DFT results

compound  system  theory  remark  result
Si(111), with one H on each top Si atom  etch step (*Si)GeCl3 + HCl(g) → *SiH + GeCl4(g) (HCl breaking the last Ge-Si back bond), 1.15 nm² cell  r2SCAN+rVV10  this method missed its lab check on barriers  forward barrier from the adsorbed state 2.40 eV; transition-state energy relative to the separated reactants 2.16 eV; activation energy of the reverse reaction starting from the adsorbed products 2.27 eV; overall energy barrier (largest increase from any state to a subsequent one, including desorption) 2.40 eV
bare TiN(100)  reaction [C5HF6O2]* + Ru(tmm)(CO)3 → [C5HF6O2]Ru(tmm)(CO)2* + CO (Ru(tmm)(CO)3 = tricarbonyl(trimethylenemethane)ruthenium) at a full inhibitor layer of hexafluoroacetylacetone (enol) (bound by Hhfac → C5HO2F6* + ½ H2; 2.8 per nm²), 1.78 nm² cell  optB88-vdW//r2SCAN+rVV10  not checked against measurements; from a constrained structure, not a true saddle; its electronic state is in doubt  activation energy Ea referenced to the adsorbed state 5.87 eV
hydroxylated α-cristobalite SiO2(101) with 4.9 single silanols per nm²  reaction O-SiCl3* + H2O → O-SiCl2(OH)* + HCl (co-reactant's ligand exchange; following O-H* + SiCl4 → O-SiCl3* + HCl; the grafted Si is bonded to one O of the surface), surface supercell of 1.63 nm²  HSE06-D3(BJ)//r2SCAN+rVV10  r2SCAN+rVV10 missed its lab check on barriers; a higher saddle may lie on the way  Ea (relative to the adsorbed state) 0.80 eV; transition-state energy relative to the separated reactants 0.07 eV; reverse reaction barrier relative to the adsorbed product state 0.87 eV
NH2/NH-terminated amorphous Si3N4 (4.3 NH2/nm², 4.3 NH/nm²)  reaction N-H* + Ru(EtCp)2 → N-Ru(EtCp)* + EtCpH (Ru(EtCp)2 = bis(ethylcyclopentadienyl)ruthenium) at a full inhibitor layer of 2,2,6,6-tetramethyl-3,5-heptanedione (enol) (bound by Hthd + NH2* → C11H19O2* + NH3; 1.7 per nm²), less one molecule per cell,, supercell area of 1.16 nm²  rev-vdW-DF2//r2SCAN+rVV10  not checked against measurements; crowded by its periodic images; its edge-sharing tetrahedra may be unusually reactive; one patch of a glass that a learned potential made; the reference layer relaxed to a lower form; the slab has a lower form  activation energy Ea referenced to the adsorbed state 2.49 eV
hydrogenated amorphous Si network (H12Si108) in which 10% of the atoms are H  reaction Si-Si + NH3 → Si-NH2 + H-Si of one molecule with one Si-Si bond, at one 2.45 Å bond picked for a low product, with the attacked Si bonded to 1 H and 3 Si, and the leaving Si to 4 Si at angles of 109°, 119° and 122° to the bond  r2SCAN on r2SCAN+rVV10 geometries  barely checked against measurements; a learned potential made the glass; other bonds change too; probably about 0.2 eV too low, to judge by coupled cluster on molecules; the highest of 2 saddles; includes the molecule's move from another atom, where it may react more easily  activation barrier ΔE‡ referenced to the molecule's most stable precursor state at the bond 1.83 eV
Cu2O(100) with 5.6 bridging OH/nm² (model of native copper oxide)  reaction Hf(OtBu)4 → Hf(OtBu)3* + OtBu* (with further changes of bonds; Hf(OtBu)4 = tetrakis(tert-butoxo)hafnium), supercell area of 1.43 nm²  rev-vdW-DF2//r2SCAN+rVV10  r2SCAN+rVV10 missed its lab check on barriers; crowded by its periodic images; includes a rearrangement of the surface  activation energy Ea referenced to the adsorbed state 0.68 eV
InGaZnO4 (amorphous)  reaction In-O + H2O → In-OH + H-O of one molecule with one In-O bond, at one 2.09 Å bond picked as typical, with the attacked In bonded to 5 O, and the leaving O to 1 Ga, 1 Zn and 1 In at angles of 102° and 137° to the bond  r2SCAN+rVV10  barely checked against measurements; a learned potential made the glass; other bonds change too; probably about 0.2 eV too low, to judge by coupled cluster on molecules; the search is unsure in glasses with a metal; includes the molecule's move from another atom, where it may react more easily; the attacked bond doesn't fully break  activation barrier ΔE‡ referenced to the molecule's most stable precursor state at the bond 1.49 eV
monoclinic HfO2(001) with a bridging hydroxyl coverage of 7.6 OH/nm²  reaction O-H* + O-MoO2Cl* → (O)2MoO2* + HCl (later ligand exchange; following O-H* + MoO2Cl2 → O-MoO2Cl* + HCl; the grafted Mo is bonded to two O and one OH of the surface), surface supercell of 1.06 nm²  r2SCAN+rVV10  this method missed its lab check on barriers; a lower path may exist; the products lie above the transition state; the saddle covers only part of the step  energy barrier 0.53 eV; overall energy barrier including desorption (largest rise from any state to a later one) 1.75 eV